DFT results

Compound & Symmetry & System & Theory & Remark & Fermi velocity averaged over the Fermi surface [10⁵ m/s] \\
\hline
ZrGa2 & P6/mmm & +3% shear strain between [0001] and [11-20] & HSE & doubtful & 5.564 \\
CuAg$_{2}$Al & No. 139 & - & TM & doubtful & 11.89 \\